Simulation summary

Hf2SnSe3Te3 (No. 156) by HSE06+D3(BJ) → theoretical band-gap energy 0.00 eV
Nb4W5 (I4/mmm), +3.6% uniaxial strain along [110] by vdW-DF2 → D(E) averaged from about 0.2 eV below to about 0.2 eV above EF 0.575 states/eV per atom
RbBeAs (P63/mmc) by r2SCAN+D4 → average volume per atom 24.3 Å3/atom
PbCd4Se5 (No. 82) by r2SCAN meta-GGA → Voigt–Reuss–Hill shear modulus 8.03 GPa, VRH-averaged elastic modulus E 22.79 GPa, elastic modulus C11 56.05 GPa, elastic modulus C12 41.76 GPa, elastic modulus C13 43.19 GPa
SrV10O15 (No. 64), uniaxial strain ε = +1% along [010] by MACE-MPA-0 (machine-learned potential) (remark: doubtful: it relaxed to a cell whose proportions differ from the given one's by over 8%) → strain energy per atom 0.524 meV per atom, uniaxial normal stress (compression negative) 1.524 GPa
Mn3Co2PtNi2 (Fmmm) by GGA-PBEsol (remark: doubtful) → average volume per atom 11.4 Å3/atom
Ba2GeF8 (No. 12) by r2SCAN meta-GGA → mean distance between the barium site and the 8 closest atoms 2.684 Å
Cu2HgPbS3Se (P1), P1 order with 50% unlike pairs by HSE06 hybrid DFT → theoretical band-gap energy 0.00 eV
LaSH (No. 187), external pressure of 12 GPa by HSE06 hybrid DFT → theoretical band-gap energy 2.78 eV
NbPt (No. 10) by BLYP (remark: doubtful: it includes the strain energy of another functional's geometry) → enthalpy of formation -0.61 eV atom⁻¹
α-MnMoO4-type CrVO4 (No. 12), external pressure of 1.5 GPa by EV93 → maximum site-projected spin moment 2.725 μ_B; vs measured: CrVO4 (CrVO4 type, Cmcm) at ambient pressure: ordered moment = 2.1 μB (for Cr, neutron diffraction)
CdHfF6 (No. 143) by SevenNet-l3i5 (machine-learned potential) → compression modulus 14 GPa